Simulation summary

Q: What does harmonic transition-state theory on r2SCAN+rVV10//rev-vdW-DF2 give for the reaction C2H6* → 2 CH3* on Si/Ti-terminated C54-TiSi2(131) (axes a < b < c) (remark: the same calculation in rev-vdW-DF2 missed its lab check on barriers)?
A: The log10(k_f/s⁻¹) at 200 °C is -10.7, the log10(k_f/s⁻¹) at 300 °C is -6.8, the log10(k_f/s⁻¹) at 400 °C is -4.0, the common logarithm of the rate constant of the back reaction in s⁻¹ per site, at 300 °C and unit coverages is -6.3 and the reactive sticking coefficient at 300 °C (log10) is -16.4.

Task: estimate the B2GP-PLYP-D3(BJ)//ωB97X-D3(BJ) result for the gas-phase dissociative electron attachment e⁻ + SnH2(PMe3) → SnH(PMe3) + H⁻ (remark: not checked against measurements).
Answer: thermochemical threshold at 0 K 2.09 eV

Task: estimate the r2SCAN-D4//ωB97X-D3(BJ) result for the exchange reaction MoO2I2(g) + SiH(CH3)3(g) → MoH(O)2I(g) + SiI(CH3)3(g) (remark: not checked against measurements).
Answer: 298 K reaction enthalpy 43.0 kJ/mol

Task: estimate the HSE06-D3//r2SCAN+rVV10 result for O3 adsorbed on hydroxylated wurtzite ZnO(10-10), with 3.0 terminal OH, 3.0 bridging OH and 3.0 H2O per nm² (coverage 0.75 per nm², intact) (remark: not checked against measurements; the gap nearly closes, so it's sensitive to the cell and method).
Answer: adsorbate binding energy E_b (more negative = stronger binding) -0.10 eV

Q: What does ωB97M-V/SMD//B3LYP-D4 give for H3PO4-assisted hydrolysis of the Si–H bond of the silicon cluster model SiH(SiH3)2-H in aqueous solution (direct reaction in 1 M etchant without forming an adduct, 3 extra explicit solvent waters) (remark: this method missed its lab check)?
A: The relative Gibbs energy of the pre-reactive complex (25 °C, separated reactants as zero) is 26.1 kJ/mol, the ΔG‡ vs. separated reactants (Si–O formation, Si–H cleavage, 4 H transfers, 25 °C) is 133.8 kJ/mol and the Gibbs energy ΔG of the post-reactive complex relative to the reactants at infinite separation (25 °C) is -14.9 kJ/mol.

Task: estimate the rev-vdW-DF2 result for the CH3C(O)O/Ni(111) adsorption system (remark: this method missed its lab check).
Answer: ΔE_f (vs. CH4(g), H2O(g), H2(g)) 1.43 eV

Q: What does LDA give for rutile-type TiO2 with 3 Te substituted for Ti per 8 formula units (single SQS, zero stress, space group C2, ideal rutile axes with a ≤ b) (remark: the same calculation in r2SCAN+rVV10 missed its lab check; the cell is polar, so this may be a frozen ferroelectric's response; undoped rutile TiO2 comes out much too soft)?
A: The soft-mode frequency (E ∥ a) is 144 cm^-1, the soft phonon frequency for polarization along b is 144 cm^-1, the polar soft-mode frequency ω_SM along c is 166 cm^-1, the relative weight of the soft mode in the phonon part of the permittivity (E ∥ a) is 0.18, the soft-mode share of the b-axis lattice permittivity is 0.18 and the fractional soft-mode contribution to ε_ion along c is 0.48.

Task: estimate the RPBE//r2SCAN+rVV10 result for the reaction Mo(CO)6 → Mo(CO)5* + CO* (dissociative adsorption) on bare Pt(111) surface (slab model with a 1.07 nm² lateral cell) (remark: not checked against measurements; its electronic state is in doubt).
Answer: adsorption energy before reaction (negative if bound) -0.21 eV, energy of reaction, from isolated reactants to product -0.98 eV and energy of reaction from isolated reactants to product, at the best site identified -1.11 eV

Q: What does ωB97M-V//ωB97X-D3(BJ) give for gaseous RhH (name: rhodium monohydride)?
A: The contribution of rhodium 5s atomic orbitals to the molecular orbital that loses an electron on vertical ionization is 44 %, the contribution of rhodium 4d atomic orbitals to the molecular orbital that loses an electron on vertical ionization is 32 %, the contribution of hydrogen 1s atomic orbitals to the molecular orbital that loses an electron on vertical ionization is 21 % and the root-mean-square (RMS) radius of the orbital from which the electron is removed in vertical ionization is 1.6 Å.

Task: estimate the r2SCAN-D4//ωB97X-D3(BJ) result for the electron-induced loss of a singly charged fluorine cation from gas-phase CoF2Cl leaving neutral CoFCl and 2 free electrons (remark: not checked against measurements).
Answer: thermochemical threshold at 0 K 21.23 eV

Q: What does ωB97X-D3(BJ) give for gaseous GeH(vinyl)⁺ (doublet, rearranged, cation of: hydrido(vinyl)germanium)?
A: The distance between the closest pair of germanium and hydrogen atoms is 2.706 Å and the distance between the closest pair of germanium and carbon atoms is 2.212 Å.

Q: What does r²SCAN give for the V_C–H_i center in 4H-silicon carbide [P63mc, hexagonal] (4H polytype, charge -1, C1 symmetry, atom: the defect's H, with 2 Si as neighbours)?
A: The Einstein wavenumber ν̃_E in the stiffest direction with the remaining atoms held fixed is 1651 cm^-1, the ν̃_E (intermediate-stiffness axis, all other atoms fixed) is 1013 cm^-1 and the lowest principal Einstein frequency of the atom with the rest of the lattice held fixed is 838 cm^-1.

Q: What does ωB97M-V//ωB97X-D3(BJ) give for gaseous W (name: tungsten atom) (remark: not checked against measurements; a ground state's spin is unsure)?
A: The adiabatic electron affinity (AEA) is 1.06 eV.

Task: estimate the HSE06 result for Al on Si's site in ZrSiO4 [I41/amd] (in its lowest form at each charge) (remark: not checked against measurements).
Answer: relaxation volume in charge state -1 with the Fermi level at the valence band maximum 5.1 Å^3, Ω_rel for q = -1 with E_F at the conduction-band minimum 0.7 Å^3, gradient of formation energy against tensile biaxial strain, (001) plane, charge -1, p-type limit (E_F at VBM) -31 meV/% and strain derivative of the defect formation energy under uniaxial tension along [100], charge state -1, Fermi level at the VBM -15 meV/%

Q: What does B2GP-PLYP-D3(BJ)//ωB97X-D3(BJ) give for the gas-phase dissociative ionization e⁻ + SnCl3(OPh) → SnCl3 + OPh⁺ + 2 e⁻ (remark: not checked against measurements)?
A: The thermochemical threshold at 0 K is 10.95 eV.

Q: What does GGA-PBEsol give for rutile TiO2 with 1 Ca for Ti and 2 interstitial H in 16 formula units (lowest arrangement found, stress-free, space group P1, the ideal rutile cell's axes a ≤ b, single domain at 0 K and fixed strain) (remark: the same calculation in r2SCAN+rVV10 missed its lab check; the rutile cell can't hold a distortion that may lower it; undoped rutile TiO2 comes out much too soft)?
A: The ⟨ε_s⟩ is 142, the a-axis static dielectric constant is 120, the static dielectric constant along b is 110 and the static permittivity parallel to the c axis is 197.